PBEsol on rescaled r2SCAN geometries predicts that decohesion at a (111) layer of ruthenium atoms substituting for copper in Cu [Fm-3m, No. 225] (ruthenium sheet concentration 18.09/nm², equivalent to 1 in each primitive planar cell, neutral supercell, split at an interlayer distance of 2.06 Å) (remark: the same calculation in r2SCAN missed its lab check; may be of another magnetic state) has an E_seg per Ru atom (bulk → relaxed cleavage surface, negative values weaken cohesion) of 0.22 eV and a relative change in relaxed cleavage energy compared with the pristine crystal of 19.1 %.